DFT results

We ran r²SCAN+rVV10 on the band of the bend of OH bonded to Si (mixed with the Si-O stretch of OH bonded to Si; motion of the slab's own bonds; one mode per cell) at the reacting site before the step O-H* + Hf(NEt2)4 → O-Hf(NEt2)3* + HNEt2 on hydroxylated α-cristobalite SiO2(101) (single silanols, 4.9 OH/nm²) (cell area 1.6 nm²) (remark: such values missed their lab check in r2SCAN+rVV10) and found that its harmonic normal-mode frequency is 983 cm^-1.